YAl2 [Fd-3m], (100) surface by r2SCAN meta-GGA => electron work function 3.24 eV
Sr2Ho3Se6(001) surface [C2/m] by r2SCAN+rVV10 => electron work function 2.20 eV
MnNiAl2(110) surface [P4/mmm] by r2SCAN meta-GGA => electron work function 4.59 eV
RuRh8(100) surface [I4/mmm] by r2SCAN meta-GGA => electron work function 4.44 eV
LaS5(023) surface [Cmcm] by r2SCAN+D4 => electron work function 5.61 eV
BaSn2(10-11) surface [P-3m1] by r2SCAN+rVV10 => electron work function 3.46 eV
CeOs2Si2 [I4/mmm], (001) surface by DFT (PBEsol) => electron work function 2.59 eV
Mg8Au6Al(2-1-13) surface [R-3] by r2SCAN meta-GGA => electron work function 3.66 eV
Sc2HfSe4 [Cmmm], (010) surface by r2SCAN meta-GGA => electron work function 4.08 eV
Li7In2(10-11) surface [P-3m1] by r2SCAN meta-GGA => electron work function 2.93 eV
DyFe2B2(001) surface [I4/mmm] by r2SCAN meta-GGA => electron work function 2.36 eV
Zr2CAs(10-12) surface [P63/mmc] by DFT (PBEsol) => electron work function 3.34 eV
Y4Se7 [P-42m], (100) surface by r2SCAN+rVV10 => electron work function 3.75 eV
NbCoSi(013) surface [Pnma], ISPIN = 1 by r2SCAN meta-GGA => electron work function 4.37 eV
NaPb4S5(310) surface [I4/m] by r2SCAN+rVV10 => electron work function 4.89 eV
YInSn2(111) surface [Cmmm] by r2SCAN meta-GGA => electron work function 3.79 eV
BiSc3Te2(10-10) surface [P63/mmc] by r2SCAN meta-GGA => electron work function 4.00 eV
HgCr2O4 [Fd-3m], (100) surface by r2SCAN+U => electron work function 4.93 eV
zirconium sulfocarbide MAX phase(0001) surface [P63/mmc] by DFT (PBEsol) => electron work function 5.12 eV
La4ThSbTe4(001) surface [I4/m] by r2SCAN+rVV10 => electron work function 3.08 eV
transjordanite (dinickel phosphide), (10-11) slab, ISPIN = 1 by r2SCAN meta-GGA => electron work function 4.76 eV
Y5Pt3(10-12) surface [P63/mcm] by r2SCAN meta-GGA => electron work function 3.19 eV
ScAu [Pm-3m], (211) surface by r2SCAN+rVV10 => electron work function 3.57 eV
Sc5SbS4(010) surface [Immm] by r2SCAN meta-GGA => electron work function 2.91 eV